At the ωB97X-D3(BJ) level, gaseous Cr(CO)5(OH2)⁺ (doublet, cation of: aquapentacarbonylchromium) shows a shortest centre–ligand Cr–C bond distance of 1.978 angstrom, a max. central atom-ligand distance d(Cr-C) of 1.991 angstrom, a Cr–O distance (center to ligand) of 2.115 angstrom, a smallest C–Cr–C bond angle of 86 °, a widest C–Cr–C angle of 180 ° and a smallest carbon–chromium–oxygen angle of 90 °.